Relaxed structures from a DFT study of the gas-phase protolysis Al(CH3CH(CH3)O)(CH3)F + HF → Al(CH3CH(CH3)O)F2 + CH4

They can include metastable forms and fragments. Learned potentials proposed many of the starting structures.

A free molecule (1 Al, 4 C, 1 F, 10 H and 1 O atoms, singlet), relaxed in ωB97X-D3(BJ):
17
pbc="F F F"
Al 0.844 1.074 0.597
C 1.241 2.256 2.07
H 0.53 2.126 2.9
H 1.207 3.31 1.748
H 2.258 2.076 2.456
C 0.101 -2.042 -0.524
H 0.993 -1.61 -1.008
H -0.295 -2.833 -1.18
H 0.404 -2.504 0.428
C -0.945 -0.958 -0.28
H -1.831 -1.422 0.192
C -1.382 -0.277 -1.573
H -2.124 0.508 -1.361
H -0.514 0.184 -2.075
H -1.835 -1 -2.269
O -0.453 0.001 0.645
F 1.8 1.109 -0.764

The reactants' complex (1 Al, 4 C, 2 F, 11 H and 1 O atoms, singlet), relaxed in ωB97X-D3(BJ):
19
pbc="F F F"
Al 0.496 1.089 0.625
C 1.054 2.056 2.2
H 0.238 2.114 2.938
H 1.373 3.083 1.963
H 1.901 1.552 2.694
C 0.542 -2.204 -0.552
H 1.265 -1.567 -1.09
H 0.278 -3.052 -1.204
H 1.03 -2.598 0.352
C -0.694 -1.393 -0.175
H -1.403 -2.059 0.352
C -1.398 -0.82 -1.403
H -2.263 -0.209 -1.103
H -0.704 -0.191 -1.986
H -1.757 -1.626 -2.064
O -0.346 -0.367 0.735
F 1.316 1.393 -0.85
F -0.795 2.415 -0.371
H -0.133 2.384 -1.061
